When the reaction O-H* + Mn(iPr-amd)2 → O-Mn(iPr-amd)* + HiPr-amd (Mn(iPr-amd)2 = bis(N,N'-diisopropylacetamidinato)manganese) at a full inhibitor layer of (dimethylamino)trimethylsilane (bound by SiMe3(NMe2) + H* → SiC3H9* + C2H7N; 2.8 per nm²) on amorphous SiO₂ surface bearing 4.1 OH groups per nm² (1.45 nm² cell, gas at 10 Pa) is calculated with transition-state theory on r2SCAN+rVV10 (remark: not checked against measurements; a higher saddle may lie on the way; one patch of a glass that a learned potential made; the slab has a lower form; with estimated vibrations), the common logarithm of the net per-site reaction rate in s⁻¹ at 150 °C, competition from other reactions ignored is -33.1, the common logarithm of the net per-site reaction rate in s⁻¹ at 250 °C, competition from other reactions ignored is -28.1 and the common logarithm of the net per-site reaction rate in s⁻¹ at 350 °C, competition from other reactions ignored is -24.6.